Simulation summary

SnW2S8 (P-3m1); HSE06+D3(BJ); electronic density of states near the Fermi level (within about 0.4 eV): 0.323 states/eV per atom
rhombohedral tin scandium telluride SnSc₆Te₁₀ (R3̄m, no. 166), (0001) in-plane biaxial strain of +1.5%; HSE06+D3; theoretical direct gap Eg,dir: 1.367 eV; elastic strain energy: 3.369 meV/atom; average in-plane stress (tensile positive): 1.190 GPa
tetragonal tungsten vanadium oxide WVO₄ (I4₁md, no. 109), uniaxially strained by +1.5% along [100]; DFT (r2SCAN); electronic density of states near the Fermi level (within about 0.4 eV): 0.361 states/eV per atom; elastic strain energy: 3.301 meV/atom; stress along the uniaxial loading direction (positive for tension): 6.928 GPa
rhombohedral Sc-V-Ru compound Sc₃VRu₄ (R3̄m, no. 166); DFT-PBEsol; atomic volume: 15 Å³/atom
B1 CdO, (001) in-plane biaxial strain of +1.6%; SevenNet-l3i5 (machine-learned potential); elastic strain energy: 3.350 meV/atom; average in-plane stress (tensile positive): 2.354 GPa
Rb2CaSe2O8 (R-3m), -2.25% biaxial strain in the (0001) plane, other dimensions held; DSH; theoretical bandgap energy: 8.7 eV
tetragonal rhodium germanide Rh₈Ge (I4/mmm, no. 139), (110) in-plane biaxial strain of +3%; optB88-vdW; electronic density of states near the Fermi level (within about 0.2 eV): 1.433 states/eV per atom
Au2Sn (Fm-3m); AM05; atomic volume: 22 Å³/atom